DFT-PBEsol run on tetragonal PbSbO₂Br (#107) finished: lowest optical phonon at the zone centre (negative if imaginary) = 72.46 cm⁻¹, mean lattice thermal conductivity at 300 K = 2.580 W/(m K), lattice thermal conductivity across the c axis at 300 K = 3.523 W/(m K), lattice thermal conductivity along the c axis at 300 K = 0.696 W/(m K), mean lattice thermal conductivity at 300 K with a single isotope of each element = 2.587 W/(m K)
DFT-HSE06 run on CaCd2Zn2Te5 (R3m), -0.75% uniaxial strain along [0001] finished: computed band gap = 1.58 eV
MACE-MPA-0 (machine-learned potential) run on rhombohedral InSiP (#160) finished: bulk modulus = 67 GPa
HSE06+D3(BJ) run on orthorhombic IF₃ (iodine(III) fluoride) (#36), at 2 GPa finished: volume = 16.0 Å³/atom
DFT-r2SCAN run on rhombohedral LaLiSTe (#166) finished: lowest optical phonon at the zone centre (negative if imaginary) = 53.20 cm⁻¹
SevenNet-l3i5 (machine-learned potential) run on tetragonal Cs₂KZrOBr₅ (#107) finished: formation energy = -1.91 eV/atom
DFT-r2SCAN run on trigonal ordered PbSi₀.₅Ge₁.₅ (#156) (remark: without LO-TO splitting) finished: highest zone-center phonon = 307 cm-1
DFT-r2SCAN run on Li2YSbTe3Se (Pm) finished: density = 5.127 g/cm³, mean distance to the nearest neighbour = 2.820 Å, lattice constant a = 7.511 Å, lattice constant b = 4.229 Å, lattice constant c = 7.531 Å, β of the conventional cell = 111.7 °
DFT-PBEsol run on monoclinic SrCa₄CdSe₆ (#12) finished: electron effective mass = 0.24 m_e
PET-MAD-S 1.6 (machine-learned potential) run on orthorhombic La₂Pt₄ZnAg₃ (#21) finished: shear modulus (Hill average) = 25.30 GPa, Young's modulus (Hill average) = 70.45 GPa, highest zone-centre vibration of the computed cell = 182.3 cm⁻¹, energy of mixing from LaPt2Zn2 and LaPt2Ag2 in the I4/mmm structure = 10.1 meV/atom, Poisson's ratio (Hill average) = 0.392, longitudinal speed of sound in a polycrystal = 3.486 km/s
DFT-r2SCAN run on triclinic TaTiMo₁₀ (#2) finished: density of states within about 0.4 eV of the Fermi level = 0.511 states/eV per atom
DFT (LDA) run on monoclinic Au₃PSSe₃ (#8) finished: volume = 21.9 Å³/atom